Simulation summary

LaTiNbO6 (space group C2) by DFT-r2SCAN => second-order elastic constant C46 -8.2 GPa
Cu2Ge (space group No. 139) by DFT-r2SCAN => ΔEf 0.1 eV per atom
Al2Cu4MgSc (space group No. 123) by DFT-r2SCAN => DOS at the Fermi level 0.30 per eV per atom
Remeika phase Sn13Rh4Nd3 by DFT-r2SCAN => ⟨V_Bader⟩(Nd) 20.8 Å³, ⟨V_Bader⟩(Rh) 20.8 Å³, ⟨V_Bader⟩(Sn) 24.4 Å³
C14H8Fe2N2O8Se2 (space group No. 4) by r²SCAN+rVV10 => H–C nearest-neighbor distance 1.08 Å, C–O nearest-neighbor distance 1.15 Å, N–O nearest-neighbor distance 1.23 Å, N–C nearest-neighbor distance 1.38 Å, Fe–C nearest-neighbor distance 1.75 Å, C–Se nearest-neighbor distance 2.01 Å
Rh6WTi (space group No. 123) by DFT-r2SCAN => reflectance at a wavelength of 450 nm 72 %, reflectance at a wavelength of 550 nm 66 %, reflectance at a wavelength of 633 nm 67 %, reflectance at a wavelength of 650 nm 67 %
Cu3YBa4O9 (space group No. 223) by DFT-r2SCAN => orbital-resolved DOS at EF for Ba 5d (eV⁻¹ per Ba atom) 0.007, orbital-resolved DOS at EF for Y 4d (eV⁻¹ per Y atom) 0.021, orbital-resolved DOS at EF for Cu 3d (eV⁻¹ per Cu atom) 0.22, orbital-resolved DOS at EF for O 2p (eV⁻¹ per O atom) 0.081
AlAg2Ca5 (space group No. 140) by DFT-r2SCAN => unscreened plasma energy of the conduction electrons 2.62 eV, smallest principal Drude plasma energy ħω_p 2.55 eV, energy of the lowest plasmon mode 4.08 eV, width of the transparency window above the plasmon 0.00 eV, Q_LSP (−ε′/ε″) at 633 nm 1.2, fraction of incident sunlight absorbed by an opaque specimen 29 %